TaN (P-6m2), interstitial S, S takes a site of N and pushes that atom out, under 1 bar each of H2S and H2, if no compound forms by PBEsol on rescaled r2SCAN geometries (remark: not checked against measurements; the small cell strains the interstitial, raising its energy) => log10 of the solubility in S atoms per host atom (100 °C) -94.7, log10 of the solubility in S atoms per host atom (400 °C) -53.7, log10 of the solubility in S atoms per host atom (800 °C) -34.5
dititanium nitride (Ti2N) (P42/mnm), interstitial S (S_i), S takes a site of N and pushes that atom out, under 1 bar of S2, if no compound forms by RPBE on rescaled r2SCAN geometries (remark: not checked against measurements; the lowest interstitial has a host atom off its site, which may take a high barrier to reach; in the undisturbed crystal it would dissolve less, bind to vacancies more strongly and perhaps move faster) => log10 of the solubility in S atoms per host atom (400 °C) -3.0, log10 of the solubility in S atoms per host atom (800 °C) -3.7